ZnAlGeN₃ (space group P2₁, monoclinic); DFT (r2SCAN); calculated lowest direct bandgap: 3.10 eV
YCu3Ge2 (space group I4/mmm); DFT (r2SCAN); volume: 15.8 Å³ per atom
Cu₂GeSb₂S₆ (space group Cmc2₁, orthorhombic), NSP calculation; optB86b-vdW; mass density: 4.08 g/cm³
Cd₂BeO₃ (space group P6₃mc, hexagonal); DFT (r2SCAN); calculated E_gap: 0.57 eV
YFeN₂ (space group C2/m, monoclinic); DFT (r2SCAN); volume: 12.1 Å³ per atom
Li₂Pd₂H (111) (space group Cmce, orthorhombic); DFT-PBEsol; electron work function: 3.63 eV
La₂ScN₃ (space group P3̄m1, trigonal); DFT (r2SCAN); calculated lowest direct bandgap: 0.55 eV
Cr₂Cu₅Ga₃ (space group P2₁/m, monoclinic); DFT (r2SCAN); maximum on-site magnetic moment: 3.31 μB; spin polarization ratio at the Fermi energy (absolute value): 0.00 %; min(E_non-FM) − EFM: -250 meV per magnetic atom
Cu5AlO4 (space group P4/mmm); DFT (r2SCAN); heat of formation: -0.91 eV atom⁻¹
Ti₃Mo₁₃ (space group Amm2, orthorhombic); DFT (r2SCAN); calculated E_gap: 0.00 eV
RbNaS2 (space group P-62m); r2SCAN+rVV10; heat of formation: -1.00 eV atom⁻¹
Cu₅TeS₄ (space group P3̄m1, trigonal); HSE06+D3; maximum on-site magnetic moment: 0.09 μB; magnetisation μ0M: 0.00 T
In2GeTe (space group I-42d), (110) surface; r2SCAN+rVV10; ionization energy: 4.81 eV
CuHg₂AlS₄ (space group I4̄, tetragonal); DFT (r2SCAN); calculated E_gap: 0.50 eV
CaCl₂F₈ (space group P4/mcc, tetragonal); hybrid DFT (HSE06); calculated E_gap: 5.29 eV
K₂BaTe₂ (space group P3̄m1, trigonal), compare: mixture; DFT-PBEsol; V0 (PBEsol): 42.09 Å³ per atom; PBEsol formation energy: -1.271 eV atom⁻¹
Y2Ag3Sb3 (space group R3c); r2SCAN+rVV10; volume: 25.3 Å³ per atom
CaRhGa₂ (space group Cmcm, orthorhombic); DFT (r2SCAN); elastic shear modulus: 31 GPa; Young's modulus: 79 GPa
Ni₂Sc₂O₅ (space group Cmc2₁, orthorhombic); r2SCAN+U; maximum on-site magnetic moment: 1.67 μB; magnetisation μ0M: 0.00 T; min(E_non-FM) − EFM: -44.5 meV per magnetic atom
K2Ba2GaGe2 (space group R-3m); DFT (r2SCAN); magnetic moment per atom: 0.00 μ_B/atom
CaB₂H₈ (space group Pmna, orthorhombic); DFT (r2SCAN); magnetic moment per atom: 0.00 μ_B/atom
manganese(VI) oxide (MnO₃) (space group R3̄c, rhombohedral); DFT (r2SCAN); magnetic moment per atom: 0.25 μ_B/atom
silicon(IV) fluoride (SiF₄) (space group I4̄3m, cubic), (110) facet; DFT (r2SCAN); ionization energy: 11.07 eV
V₃Fe₂C₂ (space group I4/mmm, tetragonal); DFT (r2SCAN); elastic shear modulus: 139 GPa; Young's modulus: 342 GPa
CuSc₂O₄ (space group P1̄, triclinic); DFT (r2SCAN); mass density: 4.33 g/cm³; energy above the convex hull of competing phases: 111 meV per atom; cohesive energy Ec: 6.19 eV atom⁻¹
NiAs-type vanadium monotelluride; r2SCAN+rVV10; heat of formation: -0.64 eV atom⁻¹
LaScC₂ (space group P1̄, triclinic); r2SCAN+rVV10; volume: 17.1 Å³ per atom
diindium monoxide (In₂O) (space group Pn3̄m, cubic); DFT (r2SCAN); mass density: 6.45 g/cm³; energy above the convex hull of competing phases: 633 meV per atom; cohesive energy Ec: 2.94 eV atom⁻¹; density of states at the Fermi level: 0.41 per eV per atom; vs experiment: In2O (phase not stated): density 6.99 g/cm³
La₄YTi₄N₁₀ (space group Cm, monoclinic); DFT (r2SCAN); magnetic moment per atom: 0.00 μ_B/atom
TaReIr (space group I4₁/amd, tetragonal); DFT (r2SCAN); elastic shear modulus: 133 GPa; Young's modulus: 351 GPa
SiP₂ON₄ (space group P3̄, trigonal), NSP calculation; r2SCAN+rVV10; mass density: 3.00 g/cm³; cohesive energy Ec: 5.17 eV atom⁻¹
Pd₄Cu₅ (space group P3̄m1, trigonal), NSP calculation; DFT (r2SCAN); mass density: 10.49 g/cm³; cohesive energy Ec: 4.09 eV atom⁻¹; density of states at the Fermi level: 0.336 per eV per atom